CdZn5O6 (C222), neutral Zn vacancy (site 2 of 3), 24-atom cell, from the pure elements by r²SCAN -> formation energy 5.92 eV
TaRuSi (P2_1/m) by r²SCAN -> volume 14.6 Å³ per atom
δ-Al3Ni2 (P-3m1), (11-20) surface, 6.0 Å film by HSE06 -> calculated band gap 0.00 eV
Zr7TaAu2C4As2 (Cm), distant dopant pair by PBEsol -> density of states within about 0.4 eV of the Fermi level 0.545 states/eV per atom
Ti2NbSi2 (P4/mbm), Ti-site Sc (Sc_Ti), site fraction 1/12 by r2SCAN-L -> density of states within about 0.4 eV of the Fermi level 0.560 states/eV per atom
YAg2Al (110) surface (Fm-3m), 11.9 Å thin film by HISS -> density of states within about 0.2 eV of the Fermi level 0.394 states/eV per atom
Ba4IrCuZn2 (11-20) surface (P-6m2), 6.6 Å thin film by GAM -> work function 2.59 eV
Ca2PtPd3Al4 (P-4m2), neutral Pd on the Pt site (Pd_Pt), supercell of 40 atoms by r²SCAN -> density of states within about 0.4 eV of the Fermi level 0.453 states/eV per atom